According to GGA-PBEsol, Hg4CdSe2Te3 (Imm2) has a minimum optical phonon frequency ω_min at the Γ point (imaginary modes negative) of 16.08 cm-1.

According to HSE, ScZrRhCu (F-43m) has a minimum optical phonon frequency ω_min at the Γ point (imaginary modes negative) of 74.45 cm-1.

According to rVV10, V4Se4BrCl3 (Cm) has a GH of 18.84 GPa, a Hill-averaged Young's modulus of 47.51 GPa, a Γ-point frequency of the computational cell's topmost phonon branch of 320.4 cm-1, a largest on-site spin moment of 1.892 μ_B and a νH of 0.261.

According to HSE06+D3, SbSBr (C2/m) (at 4 GPa) has a longest S–X distance (X = first-shell neighbor) of 2.591 angstrom and a ΔV/V0 of -14.69 %.

At the GGA-PBEsol level, Zr2CSi (Pmn21) shows a V/N of 15.1 A^3/atom.

According to GGA-PBEsol, TaPd2Cu (I4/mmm) has a minimum optical phonon frequency ω_min at the Γ point (imaginary modes negative) of 142.6 cm-1, a basal-plane ρe-ph at 300 K of 25.65 μΩ·cm, a ρc (phonon-limited, 300 K) of 40.50 μΩ·cm, a λep of 0.224 and an electron mean free path λ (300 K) of 9.420 nm.

At the GGA-PBEsol level, GaAs (gallium monoarsenide) (P42/mnm) (+3.6% biaxial strain in the (001) plane) shows a minimum optical phonon frequency ω_min at the Γ point (imaginary modes negative) of 36.75 cm-1.

According to PET-OMat-S (machine-learned potential), TaFeCoPb (F-43m) has a bulk elastic modulus of 174 GPa.